compound & method & zero-point energy shift of the penetration transition state relative to the free-gas limit [eV] \\
\hline
one H2 molecule on free-standing graphene with a 16-atom hole (four rings, fused as in pyrene) whose 10 rim atoms are replaced by O & r²SCAN+rVV10 & 0.026 \\